Relaxed structures from a DFT study of Be on In's site at the In core of the perfect 60° dislocation in InP (F-43m)

They can include metastable forms and reference structures, such as a clean host or a free molecule. Learned potentials proposed many of the starting structures, and made any amorphous part.

The defect in the dipole's cell (BeIn287P288, net moment 0.1 μB), relaxed in r2SCAN:
576
Lattice="19.6787 -20.5315 -0.9592 23.5939 20.5315 0.4259 0 0 16.707" pbc="T T T"
P 23.935 -3.845 -0.067
In 19.049 -2.979 -0.074
In 26.349 -2.983 -0.061
P 16.705 -3.89 0.034
P 21.713 -7.257 0.121
P 29.094 -7.183 0.134
In 24.12 -6.406 0.088
P 31.582 -3.557 0.085
P 21.502 -17.533 0.213
In 23.961 -16.66 0.205
P 24.133 -14.092 0.224
In 26.58 -13.257 0.228
P 26.643 -10.669 0.19
In 21.776 -9.819 0.199
In 29.079 -9.797 0.214
In 16.898 -6.434 0.205
In 31.521 -6.21 0.189
P 11.421 -0.638 0.232
In 16.775 -16.686 0.27
P 16.944 -14.132 0.34
In 19.335 -13.246 0.263
P 19.377 -10.688 0.261
In 14.595 -9.887 0.398
P 14.544 -7.348 0.406
In 12.063 -3.091 0.445
In 34.211 -2.861 0.405
P 12.221 -10.775 0.539
In 9.828 -6.628 0.643
P 42.136 -0.466 0.586
In 37.466 0.44 0.623
P 34.999 -0.397 0.716
P 7.416 -7.349 0.769
P 9.805 -4.137 0.804
P 37.978 2.958 0.778
In 5.36 -2.941 0.935
In 35.765 7.223 0.897
Be 33.417 4.073 0.987
P 33.434 6.255 1.005
P 6.036 -0.452 1.143
In 1.312 0.464 1.107
P 31.37 3.317 1.069
In 31.03 10.662 1.109
In 8.564 0.384 1.166
P 9.207 2.897 1.195
In 28.678 7.338 1.174
P 28.625 9.867 1.209
In 11.792 3.61 1.278
P 11.772 6.257 1.254
P 26.319 6.42 1.304
In 14.188 7.214 1.319
P 14.209 9.83 1.255
P 21.488 9.812 1.342
In 16.645 10.679 1.324
In 23.888 10.689 1.308
P 23.954 13.247 1.347
P 16.726 13.264 1.327
In 26.349 14.146 1.299
P 16.859 2.956 1.442
In 26.47 3.874 1.361
P 19.117 6.391 1.381
In 21.524 7.249 1.369
In 19.174 14.095 1.368
P 19.405 16.657 1.437
P 26.547 16.697 1.398
In 21.861 17.546 1.441
P 14.922 -0.555 1.468
P 24.121 2.961 1.47
In 19.269 3.825 1.471
In 17.266 0.405 1.629
P 22.165 -0.461 1.719
P 29.354 -0.374 1.692
In 24.533 0.428 1.707
In 31.454 0.942 1.942
P 20.281 -3.849 2.035
In 22.666 -2.987 1.996
P 27.693 -3.782 2.062
In 15.499 -3.006 2.103
In 30.136 -2.852 2.106
P 25.382 -7.236 2.187
In 20.488 -6.402 2.202
In 27.805 -6.363 2.204
In 20.335 -16.662 2.307
P 20.518 -14.103 2.346
In 22.935 -13.233 2.313
P 22.993 -10.665 2.288
P 30.278 -10.72 2.315
In 25.415 -9.813 2.271
P 18.109 -7.278 2.293
P 32.732 -7.154 2.301
P 17.916 -17.569 2.35
In 15.787 -13.243 2.433
In 18.183 -9.827 2.351
P 15.804 -10.703 2.474
In 13.361 -6.495 2.505
In 35.204 -6.374 2.453
P 13.221 -3.972 2.512
P 35.393 -3.796 2.503
In 11.045 -9.932 2.634
In 37.911 -2.987 2.569
P 11.017 -7.42 2.712
P 38.566 -0.485 2.703
In 41.011 0.431 2.681
In 34.051 0.783 2.814
P 34.412 3.295 2.772
In 36.836 3.914 2.845
In 6.291 -6.455 2.874
In 8.776 -3.179 2.919
P 6.377 -3.918 3.005
P 37.005 6.441 2.961
In 32.307 7.293 3.031
In 29.999 4.04 3.104
P 2.442 -0.429 3.193
In 4.91 0.46 3.226
P 29.886 6.549 3.247
P 32.231 9.822 3.162
P 9.521 -0.736 3.286
P 5.469 2.991 3.252
In 7.981 3.796 3.278
P 8.101 6.382 3.281
In 10.567 7.19 3.33
In 27.453 10.717 3.307
In 13.005 10.753 3.328
In 13.56 0.263 3.433
P 13.137 2.843 3.39
P 27.703 3.028 3.437
P 15.452 6.372 3.423
In 25.123 7.276 3.394
P 17.862 9.815 3.419
P 25.071 9.828 3.39
In 20.285 10.667 3.432
P 27.485 13.257 3.375
In 22.783 14.112 3.444
In 15.555 3.785 3.499
In 22.908 3.84 3.545
P 22.74 6.395 3.461
In 17.876 7.237 3.46
P 20.365 13.233 3.454
P 23.012 16.669 3.523
In 25.432 17.587 3.497
P 20.523 2.969 3.579
In 28.098 0.514 3.744
P 18.545 -0.455 3.76
P 25.776 -0.46 3.825
In 20.921 0.426 3.773
P 23.939 -3.841 4.109
In 19.053 -2.973 4.103
In 26.353 -2.978 4.114
P 16.709 -3.88 4.211
P 21.714 -7.255 4.296
P 29.095 -7.181 4.309
In 24.121 -6.403 4.263
P 31.582 -3.55 4.259
P 21.501 -17.534 4.391
In 16.755 -16.683 4.433
In 23.961 -16.661 4.383
P 24.134 -14.092 4.401
In 26.58 -13.256 4.405
In 19.333 -13.245 4.438
P 19.376 -10.687 4.436
P 26.644 -10.668 4.366
In 21.776 -9.817 4.374
In 29.079 -9.796 4.39
In 16.908 -6.421 4.381
In 31.522 -6.206 4.363
P 11.421 -0.639 4.408
P 16.939 -14.129 4.512
In 14.62 -9.856 4.574
P 14.553 -7.324 4.583
In 12.064 -3.092 4.62
In 34.208 -2.843 4.573
P 12.244 -10.719 4.713
In 9.829 -6.63 4.816
P 42.136 -0.464 4.765
In 37.464 0.447 4.792
P 7.419 -7.361 4.937
P 34.99 -0.36 4.854
P 37.941 2.972 4.921
P 9.806 -4.138 4.979
In 33.472 4.051 5.02
In 5.36 -2.94 5.112
In 35.85 7.292 5.061
P 31.1 3.193 5.236
P 33.438 6.561 5.169
P 6.035 -0.452 5.32
In 8.563 0.385 5.343
In 1.312 0.464 5.285
In 28.677 7.34 5.34
In 31.035 10.646 5.263
P 9.207 2.898 5.372
P 11.772 6.257 5.431
P 14.209 9.831 5.432
P 28.627 9.867 5.382
In 11.792 3.611 5.455
In 26.483 3.877 5.518
P 26.321 6.421 5.478
In 14.188 7.215 5.496
In 21.524 7.25 5.546
P 21.489 9.813 5.52
In 16.646 10.681 5.502
In 23.889 10.689 5.485
P 23.954 13.248 5.525
P 16.726 13.265 5.505
In 19.175 14.097 5.546
In 26.349 14.147 5.475
P 14.923 -0.552 5.644
P 16.86 2.958 5.619
P 24.131 2.964 5.639
In 19.27 3.827 5.649
P 19.117 6.392 5.559
P 19.403 16.659 5.615
P 26.547 16.697 5.575
In 21.86 17.547 5.618
In 17.267 0.407 5.806
P 22.17 -0.458 5.894
P 29.324 -0.415 5.877
In 24.539 0.43 5.879
P 20.284 -3.847 6.211
P 27.683 -3.799 6.239
In 22.669 -2.985 6.172
In 31.433 0.864 6.16
In 15.501 -3.002 6.28
In 30.126 -2.883 6.286
In 25.412 -9.818 6.447
P 25.376 -7.243 6.364
In 20.491 -6.4 6.378
In 27.8 -6.376 6.381
P 17.899 -17.563 6.518
In 20.325 -16.662 6.479
P 20.514 -14.104 6.522
In 22.932 -13.235 6.488
P 22.989 -10.668 6.464
P 30.278 -10.72 6.491
In 18.188 -9.825 6.529
P 18.112 -7.275 6.469
P 32.732 -7.151 6.476
In 15.797 -13.24 6.613
In 35.202 -6.365 6.626
P 15.808 -10.7 6.651
In 13.364 -6.486 6.684
P 13.222 -3.964 6.691
P 35.387 -3.783 6.674
In 37.908 -2.982 6.745
In 11.052 -9.919 6.816
P 11.018 -7.408 6.89
P 38.557 -0.476 6.877
In 41.006 0.435 6.857
In 6.296 -6.461 7.043
In 34.044 0.698 7.006
In 36.926 3.918 7.049
In 8.778 -3.18 7.094
P 37.007 6.446 7.142
P 6.381 -3.922 7.178
P 34.53 3.184 7.154
In 29.935 4.045 7.337
In 32.268 7.36 7.272
P 2.44 -0.429 7.373
In 4.91 0.458 7.405
P 5.466 2.99 7.431
P 29.873 6.554 7.426
P 32.223 9.875 7.355
P 9.523 -0.736 7.461
In 7.979 3.796 7.456
P 8.101 6.381 7.458
In 10.566 7.19 7.506
In 27.456 10.716 7.482
In 13.005 10.755 7.504
P 27.487 13.256 7.55
In 13.561 0.265 7.609
P 13.139 2.845 7.566
P 27.658 3.013 7.626
P 15.453 6.374 7.601
P 22.742 6.394 7.636
In 17.877 7.239 7.638
In 25.124 7.275 7.57
P 17.862 9.817 7.597
P 25.075 9.826 7.565
In 20.286 10.668 7.609
P 20.365 13.234 7.632
In 22.783 14.113 7.622
In 15.557 3.787 7.677
In 22.913 3.839 7.717
P 23.01 16.671 7.701
In 25.432 17.588 7.675
P 20.527 2.969 7.754
P 18.546 -0.454 7.936
In 20.922 0.426 7.948
In 28.088 0.502 7.929
P 25.767 -0.468 8.004
P 23.936 -3.845 8.286
In 19.054 -2.972 8.279
In 26.35 -2.986 8.292
In 24.12 -6.407 8.441
P 16.71 -3.88 8.387
P 31.578 -3.561 8.441
P 26.641 -10.671 8.543
P 21.714 -7.256 8.474
P 29.092 -7.187 8.487
In 31.519 -6.215 8.542
P 21.487 -17.531 8.568
In 16.782 -16.682 8.628
In 23.951 -16.661 8.559
P 24.13 -14.094 8.577
In 26.577 -13.259 8.581
In 19.336 -13.244 8.617
P 19.378 -10.686 8.614
In 21.777 -9.818 8.552
In 29.077 -9.8 8.567
In 16.909 -6.42 8.558
P 11.421 -0.634 8.585
P 16.943 -14.128 8.694
In 14.623 -9.854 8.751
P 14.554 -7.322 8.76
In 12.064 -3.087 8.799
In 34.205 -2.871 8.765
P 12.246 -10.716 8.892
P 42.127 -0.459 8.944
In 9.83 -6.624 8.996
In 37.462 0.441 8.975
P 7.416 -7.341 9.122
P 34.99 -0.394 9.061
P 37.976 2.962 9.133
P 9.807 -4.134 9.158
In 35.857 7.297 9.247
In 5.364 -2.948 9.288
In 33.449 4.066 9.3
P 31.091 3.186 9.425
P 33.44 6.572 9.358
P 6.038 -0.458 9.496
In 8.566 0.382 9.519
In 1.305 0.465 9.463
P 9.208 2.896 9.548
In 28.671 7.344 9.529
In 31.025 10.672 9.462
In 11.792 3.61 9.632
P 11.773 6.257 9.607
P 14.209 9.833 9.608
P 28.624 9.87 9.562
In 26.463 3.874 9.713
P 19.119 6.391 9.735
P 26.318 6.419 9.658
In 14.188 7.216 9.672
In 21.527 7.248 9.723
P 21.491 9.811 9.696
In 16.644 10.687 9.678
In 23.892 10.687 9.661
P 23.957 13.246 9.7
P 16.722 13.275 9.681
In 19.172 14.101 9.722
In 26.353 14.145 9.652
P 14.923 -0.552 9.821
P 16.864 2.958 9.796
P 24.117 2.959 9.823
In 19.276 3.826 9.826
P 19.399 16.664 9.792
P 26.549 16.695 9.75
In 21.857 17.551 9.795
In 17.267 0.407 9.982
P 22.165 -0.462 10.071
P 29.322 -0.418 10.059
In 24.534 0.426 10.059
In 22.666 -2.988 10.349
P 20.282 -3.849 10.388
P 27.681 -3.802 10.418
In 31.427 0.859 10.371
P 25.375 -7.245 10.541
In 15.502 -3.002 10.457
In 30.123 -2.887 10.468
P 22.989 -10.669 10.643
In 25.411 -9.82 10.624
P 18.111 -7.277 10.647
In 20.49 -6.402 10.556
In 27.798 -6.379 10.559
P 17.896 -17.565 10.721
In 20.322 -16.663 10.666
P 20.513 -14.105 10.702
In 22.931 -13.237 10.667
P 30.278 -10.721 10.669
In 18.187 -9.826 10.707
P 32.731 -7.154 10.656
In 15.797 -13.241 10.794
P 15.807 -10.7 10.829
In 35.201 -6.367 10.811
In 13.364 -6.487 10.862
P 13.223 -3.965 10.867
P 35.384 -3.784 10.872
In 37.906 -2.981 10.927
In 11.052 -9.92 10.999
In 40.997 0.435 11.04
P 11.018 -7.409 11.068
P 38.545 -0.474 11.067
In 6.295 -6.463 11.236
In 34.045 0.706 11.199
In 36.924 3.917 11.242
In 8.777 -3.181 11.274
P 37.007 6.445 11.325
P 6.38 -3.924 11.361
P 34.528 3.188 11.406
P 2.442 -0.43 11.545
In 29.937 4.043 11.54
In 32.267 7.361 11.473
P 32.222 9.876 11.537
P 9.523 -0.737 11.64
In 4.911 0.458 11.578
P 5.467 2.99 11.602
In 7.98 3.795 11.63
P 8.101 6.381 11.634
P 29.872 6.552 11.606
P 13.138 2.843 11.743
In 10.566 7.189 11.683
P 25.074 9.825 11.744
In 27.455 10.718 11.666
In 13.005 10.753 11.682
P 27.486 13.257 11.729
In 13.561 0.263 11.787
P 27.658 3.011 11.809
P 15.452 6.373 11.776
P 22.742 6.393 11.815
In 17.876 7.238 11.813
In 25.125 7.273 11.753
P 17.862 9.816 11.769
In 20.285 10.667 11.783
P 20.366 13.234 11.805
In 22.784 14.112 11.795
In 25.433 17.587 11.849
P 20.53 2.969 11.935
In 15.557 3.786 11.852
In 22.917 3.838 11.907
P 23.012 16.67 11.873
P 18.544 -0.456 12.113
In 20.92 0.425 12.125
In 28.086 0.499 12.113
P 25.764 -0.47 12.182
P 23.933 -3.847 12.463
In 19.053 -2.974 12.457
In 26.347 -2.987 12.47
In 24.118 -6.409 12.618
P 16.709 -3.881 12.565
P 31.579 -3.559 12.62
P 21.501 -17.535 12.742
In 23.96 -16.662 12.733
P 26.643 -10.671 12.72
In 21.774 -9.821 12.73
In 29.078 -9.8 12.744
P 21.711 -7.258 12.651
P 29.093 -7.186 12.665
In 16.908 -6.422 12.735
In 31.521 -6.213 12.72
In 16.748 -16.686 12.824
P 24.133 -14.094 12.754
In 26.579 -13.258 12.758
In 19.331 -13.248 12.796
P 19.374 -10.689 12.793
P 11.421 -0.638 12.763
P 16.936 -14.132 12.875
In 14.62 -9.858 12.93
P 14.553 -7.325 12.937
In 12.063 -3.091 12.976
In 34.204 -2.844 12.958
P 12.244 -10.722 13.071
P 42.134 -0.466 13.116
In 9.829 -6.63 13.176
In 37.44 0.449 13.162
P 7.42 -7.362 13.307
P 9.806 -4.139 13.336
P 34.958 -0.354 13.284
P 37.932 2.97 13.35
In 35.85 7.288 13.436
In 5.36 -2.941 13.465
P 33.435 6.566 13.549
In 1.311 0.463 13.637
P 31.095 3.171 13.611
In 33.459 4.055 13.584
P 6.037 -0.453 13.672
In 8.565 0.384 13.696
P 9.207 2.897 13.724
In 28.675 7.343 13.715
P 28.625 9.869 13.742
In 31.035 10.643 13.661
In 11.792 3.61 13.808
P 11.772 6.257 13.784
P 26.321 6.417 13.838
In 14.188 7.214 13.849
P 14.208 9.83 13.785
In 23.889 10.688 13.838
In 26.349 14.146 13.83
In 26.494 3.873 13.914
P 19.117 6.391 13.911
In 21.524 7.249 13.9
P 21.488 9.812 13.871
In 16.645 10.679 13.853
P 23.954 13.247 13.876
P 16.727 13.264 13.857
In 19.175 14.096 13.897
P 26.547 16.697 13.927
P 14.922 -0.555 13.998
P 16.86 2.956 13.972
P 24.138 2.964 14.008
In 19.269 3.825 14.002
P 19.404 16.658 13.966
In 21.861 17.546 13.969
P 22.164 -0.461 14.248
P 29.322 -0.42 14.236
In 17.265 0.404 14.159
In 24.531 0.428 14.235
In 22.666 -2.988 14.526
P 20.281 -3.85 14.566
P 27.679 -3.803 14.594
In 15.499 -3.007 14.634
In 30.12 -2.887 14.643
In 31.427 0.852 14.59
P 25.375 -7.245 14.718
In 20.488 -6.403 14.733
In 27.798 -6.379 14.735
In 20.335 -16.663 14.835
In 22.934 -13.236 14.842
P 22.99 -10.669 14.819
P 30.278 -10.721 14.846
In 25.412 -9.819 14.801
P 18.108 -7.28 14.824
P 32.732 -7.155 14.833
P 17.917 -17.572 14.884
P 20.517 -14.105 14.877
In 18.182 -9.829 14.886
In 15.783 -13.248 14.974
P 15.802 -10.707 15.007
In 13.361 -6.495 15.04
In 35.204 -6.376 14.982
P 13.22 -3.971 15.045
P 35.396 -3.798 15.036
In 37.913 -2.986 15.1
In 11.046 -9.932 15.18
P 11.016 -7.42 15.246
P 38.559 -0.482 15.231
In 41.006 0.429 15.211
In 6.292 -6.457 15.405
In 8.776 -3.18 15.45
In 34.05 0.812 15.439
P 6.377 -3.919 15.535
In 36.814 3.907 15.455
P 36.999 6.436 15.511
P 2.442 -0.429 15.723
In 32.302 7.292 15.717
P 32.231 9.822 15.732
P 9.522 -0.737 15.817
In 4.911 0.46 15.756
P 5.469 2.991 15.781
P 34.398 3.299 15.803
In 7.981 3.796 15.808
In 30.013 4.031 15.774
P 8.101 6.382 15.811
P 29.877 6.545 15.78
In 27.452 10.717 15.842
P 13.137 2.843 15.92
In 10.566 7.19 15.86
In 25.123 7.275 15.928
P 17.862 9.814 15.948
P 25.071 9.827 15.92
In 13.005 10.752 15.859
P 27.485 13.257 15.905
In 13.561 0.263 15.964
P 27.708 3.02 16.007
In 15.555 3.785 16.029
P 15.452 6.372 15.954
P 22.739 6.393 15.991
In 17.876 7.237 15.99
In 20.285 10.666 15.961
P 20.365 13.232 15.983
In 22.783 14.112 15.973
In 25.432 17.587 16.027
P 20.523 2.966 16.109
In 22.908 3.838 16.077
P 23.012 16.669 16.051
P 18.542 -0.46 16.29
In 20.918 0.422 16.303
In 28.079 0.501 16.286
P 25.759 -0.468 16.357
